Computed values

NaScGe2O6 pyroxene, at 600 K
functional: r2SCAN
κ<sub>L</sub> ∥ a (within one 100 nm grain): 1.4 W/mK
lattice thermal conductivity along the b axis within a single 100 nm grain: 1.6 W/mK
c-axis κ<sub>ph</sub> within one 100 nm crystallite: 2.2 W/mK

Fe<sub>2</sub>Ti<sub>2</sub>Ba<sub>2</sub>As<sub>4</sub>O [I4/mmm, no. 139]
functional: r2SCAN
NN Ti–O separation: 2.02 Å
NN Fe–As separation: 2.44 Å
NN Ti–As separation: 2.69 Å
NN Ba–As separation: 3.43 Å